DFT results

Within HSE06, extra O atom at an interstitial site near the amorphous ZrO2/amorphous Al2O3 interface (a-ZrO2 side, 2.7 Å from interface 1, nearest neighbors 1 Al and 1 O (q = +2), 3 Al (q = -2)) (remark: one site in one model; a metastable level; includes a wider rearrangement of the stack; the defect moves or rebonds away from this site; not converged with the cell's size; its depth differs with its charge; this method missed its lab check) is found to have a (0/-1) charge transition level above the VBM of amorphous ZrO2 of 2.12 eV, a thermodynamic transition level (0/-1), energy below the conduction band minimum of amorphous ZrO2 of 2.94 eV, a (0/-1) charge transition level above the VBM of amorphous Al2O3 of 2.17 eV and a thermodynamic transition level (0/-1), energy below the conduction band minimum of amorphous Al2O3 of 3.27 eV.